Simulation summary

| Compound | Space group | System | Theory | Remark | Result |
|---|---|---|---|---|---|
| Ta-doped 2H-MoS2 (P63/mmc) with 2% of Mo sites substituted (3.7×10²⁰ cm⁻³) | - | bulk layered structure, periodically repeated neutral impurities, r2SCAN+rVV10 lattice of the pure host, spin-orbit coupling not included | LAK on r2SCAN+rVV10 geometries | not checked against measurements | p/N_A 1 |
| Te(tBu)2 adsorbed on hydroxylated α-Al2O3(0001), with 15.3 bridging OH per nm² | - | molecular adsorption, coverage 0.73 nm⁻² | RPBE-D3//r2SCAN+rVV10 | not checked against measurements | adsorption energy (negative if bound) -0.88 eV |
| indium arsenide | - | Sn_In defect, at the chemical-potential limit giving the lowest formation energy, Δμ(Sn) = -0.18 eV, Δμ(In) = -0.72 eV (elemental references) | r2SCAN+rVV10 with HSE06 band edges | not checked against measurements | charge-state +1 formation energy (E_F at the VB maximum) -0.52 eV; defect formation energy E^f for a mid-gap Fermi level -0.31 eV |
| amorphous InGaZnO4 | - | O atom (bonded to 2 In and 2 Zn; 2.93 Å from the defect) at interstitial H (charge -1; as a hydroxyl; nearest metals Zn at 2.4 Å, Zn at 2.4 Å, Zn at 2.4 Å, Zn at 2.9 Å and Zn at 3.0 Å) | r2SCAN | such values missed their lab check; a learned potential made the glass; metals trap two of the electrons, and in HSE06 such forms are almost never as stable as charge +1; includes a lasting rearrangement of the glass; the sign means little, as η is near 1 | ¹⁷O quadrupolar coupling constant C_Q -3.72 MHz; EFG asymmetry parameter η 0.94 |
| aqueous-phase reaction of H2SO4 with Ga(OH)2(AsH2)(H2O) to form S(O)2(OH)(OGa(OH)2(H2O)) and AsH3 | - | purely implicit solvation in pure water, undissociated molecules at 1 M | ωB97M-V/C-PCM//B3LYP-D4 | checked against only a few measurements | ΔG_rxn at 25 °C -43.3 kJ mol⁻¹ |
| 5-layer stack of WSe2 in AbA BcB CaC AcA BaB stacking | - | atomic planes listed from the bottom, A/B/C for anions and a/b/c for cations | r2SCAN+rVV10 | - | interlayer distance between the facing atomic planes of layers 1 and 2 from the bottom 3.277 Å; interlayer distance between the facing atomic planes of layers 2 and 3 from the bottom 3.270 Å; interlayer distance between the facing atomic planes of layers 3 and 4 from the bottom 3.257 Å; interlayer distance between the facing atomic planes of layers 4 and 5 from the bottom 3.277 Å |
| mixed Cl/F-terminated Si(100)-(2×1), made from the one-Cl-per-dimer-atom surface by replacing 0.8 Cl per nm² with F | - | removal of one surface atom as SiF(g), 1.18 nm^2 surface supercell | RPBE//r2SCAN+rVV10 | not checked against measurements; an upper bound | energy cost of removal at the easiest site found, with any ligands abstracted from the surface 5.15 eV |
| the gas-phase reaction Ti(MeCp)(NMe2)3 → Ti(MeCp)H(NMe2)2 + MeN=CH2 | - | - | CCSD(T)//PBE0-D3(BJ) | not checked against measurements | ΔrH(298 K) 171.1 kJ mol⁻¹ |
| gas-phase dissociative electron attachment e⁻ + Sn(OMe) → Sn⁻ + OCH3 | - | - | ωB97M-V//ωB97X-D3(BJ) | not checked against measurements | thermodynamic energy threshold E_thr at 0 K 1.97 eV |
| gaseous Ga(allyl)2 | - | name: bis(allyl)gallium | ωB97M-V//ωB97X-D3(BJ) | not checked against measurements | ionisation energy (vertical) 6.77 eV; AIE 5.90 eV; VEA 1.16 eV; EA_adiab 1.61 eV; first VDE of the corresponding monoanion 1.88 eV |
| h-BN on monolayer WSe2 | - | B atom (bonded to 3 N at 1.44 Å; 1.8 Å into the h-BN from the interface) in a stack | HSE06 ΔSCF on HSE06+D3(BJ) geometries | atoms' shifts narrowly missed their lab check; one small model of the interface | core-level B 1s binding-energy shift (relative to the mean line inside the h-BN) -0.08 eV |
| bare Mo(110) versus AlN(0001), with NH2 on three in four of the top Al atoms and NH3 on the rest | - | initial uptake of MoO2Cl2 with no inhibitor, precursor at 10 Pa | transition-state theory on r2SCAN+rVV10 (no better than guessing on published processes) | this method missed its lab check on sticking probabilities; first steps on ideal surfaces, not a film's selectivity; the limits are for a further step that takes 1 s or no time; this approach missed its lab check on selectivity; uptake on AlN is rough; uptake on Mo(110) may be too high | lower bound on the orders of magnitude by which uptake is faster on Mo(110) than on AlN at 250 °C 2.1; lower bound on the orders of magnitude by which uptake is faster on Mo(110) than on AlN at 400 °C 2.9; lower bound on the orders of magnitude by which uptake is faster on Mo(110) than on AlN at 550 °C 3.4; upper bound on log10 of the uptake-rate ratio, Mo(110) to AlN, at 250 °C 5.4; upper bound on log10 of the uptake-rate ratio, Mo(110) to AlN, at 400 °C 5.5; upper bound on log10 of the uptake-rate ratio, Mo(110) to AlN, at 550 °C 5.5 |
| [Ti(OH)4(H2O)2](aq) + C5H9NO2 ⇌ [Ti(C5H8NO2)(OH)3(H2O)](aq) + 2 H2O | - | ligand, in any protonation state: L-prolinate | r2SCAN-D4/SMD//B3LYP-D4 with no outer waters | not checked against measurements, and ωB97M-V/SMD's mean absolute error on binding constants is 8.1 log units | log K value for the reaction at 25 °C 5.9 |
| fluorinated monoclinic ZrO2(-111) surface at a F coverage of 18.0 nm⁻² | - | ligand transfer F* + AlCl(CH3)2 → CH3* + AlFCl(CH3), which hands CH3 to a top Zr atom (originally bonded to 5 F and 3 O), 1.33 nm^2 surface supercell | ωB97M-V//r2SCAN+rVV10 | not checked against measurements; the starting site has a lower form; the surface is metastable, as it has a lower form | E_ads before reaction (negative = bound) -1.49 eV; net reaction energy including product desorption, relative to the separated reactants 0.36 eV; reaction energy to the adsorbed products, referenced to the separated reactants, excluding desorption -1.17 eV; ΔE_des of the gaseous product 1.53 eV |
| gas-phase reaction Ti(OiPr)4 + HF → TiF(OiPr)3 + iPrOH | - | - | transition-state theory on PBE0-D3(BJ) | not checked against measurements; the reactants first form a complex; the barrier from the reactants' complex may be much higher | log10 of the reaction frequency per molecule (s⁻¹) in 100 Pa of co-reactant at 200 °C 4.6; log10 of the reaction frequency per molecule (s⁻¹) in 100 Pa of co-reactant at 300 °C 4.2; log10 of the reaction frequency per molecule (s⁻¹) in 100 Pa of co-reactant at 400 °C 3.9 |
| 4-atom cobalt nucleus on the clean MgO(100) surface | - | most stable configuration found, no reaction with the surface | rev-vdW-DF2 | the same calculation in r2SCAN+rVV10 missed its lab check | E_b = [n E_adatom/slab − E_cluster/slab − (n − 1) E_slab]/n 1.57 eV; detachment energy of one atom to an isolated adatom 2.31 eV; per-atom energy with the bulk metal as zero 2.28 eV; cluster binding energy per atom with respect to atoms in vacuum (> 0 if bound) 2.89 eV; fragmentation energy, N → 2 + 2 atoms, both fragments adsorbed 2.54 eV |
| gaseous SnMe2(iPr) | - | name: isopropyldimethyltin | binary-encounter-Bethe (BEB) theory on Hartree-Fock orbitals with an ωB97M-V threshold | not checked against measurements | ⟨σ_ion v⟩ for Maxwellian electrons at kT_e = 2 eV 9.7e-16 m³/s; ⟨σ_ion v⟩ for Maxwellian electrons at kT_e = 3 eV 5.6e-15 m³/s; ⟨σ_ion v⟩ for Maxwellian electrons at kT_e = 5 eV 3e-14 m³/s; ⟨σ_ion v⟩ for Maxwellian electrons at kT_e = 10 eV 1.4e-13 m³/s |
| pre-reaction complex of the gas-phase protolysis TaF5 + HCl → TaClF4 + HF | - | singlet spin state | PW6B95-D3(BJ)//ωB97X-D3(BJ) | not checked against measurements | enthalpy relative to the separated reactants at 298 K -24.3 kJ mol⁻¹ |
| atomic H adsorbed on Ni/Si-terminated NiSi(111) precovered with 5.2 H per nm² | - | cell cross-section 1.16 nm^2 | optB88-vdW//rev-vdW-DF2 | the same calculation in rev-vdW-DF2 missed its lab check on clean surfaces; the layer rearranges into a higher form than its reference, and a lower one may exist; the search may have missed a lower arrangement of the layer | ΔE_form, H2(g) reference 0.00 eV; adsorption energy difference from the bare surface (positive if weaker) 0.61 eV |
| appearance of Cl⁺ from gaseous SnCl3(NCO) under electron impact (co-products: SnCl2(NCO) + 2 e⁻) | - | - | PBE0-D3(BJ)//ωB97X-D3(BJ) | not checked against measurements | thermodynamic energy threshold E_thr at 0 K 16.48 eV |
| isolated neutral He–Ca atom pair | - | lowest state identified, atoms colliding head-on, vs. initial relative kinetic energy | scalar-relativistic ωB97M-V | not checked against measurements | r_min at 1 eV 1.890 Å; r_min at 3 eV 1.504 Å; r_min at 10 eV 1.168 Å; r_min at 30 eV 0.857 Å; r_min at 100 eV 0.557 Å; r_min at 300 eV 0.3668 Å |
| sinoite (disilicon dinitride oxide) | - | F_O–O_N center, minimum-energy configuration at every charge state | DD-r2SCAN | the pair may not be bound; its two charges lie on unlike sites or axes; not checked against measurements | (+2/0) CTL above the VBM 3.51 eV; ∂(ε(+2/0) − E_VBM)/∂P 8 meV/GPa; pressure dependence of the (+2/0) level depth below E_C, d(E_C − E_T)/dP 55 meV/GPa |
| half-Heusler MgAuSn | #216 | r²SCAN geometry | r2SCAN + Boltzmann transport with a constant relaxation time | this method missed its lab check on Hall coefficients for a constant mean free path | ordinary R_H at 295 K (low-field limit, negative if electron-like) 2.61 ×10⁻¹⁰ m³/C |
| hexagonal La2O3 | P-3m1 | Y on La's site, net spin 0 μB at charge 0 and 1 μB at charge -1 | r2SCAN | one charge would lose its carrier to a band | mass-weighted structural difference ΔQ = (Σ m_i ΔR_i²)^½ between charge states 0 and -1 2.52 amu^½ Å; maximum displacement of any atom between the q = 0 and q = -1 geometries 0.12 Å |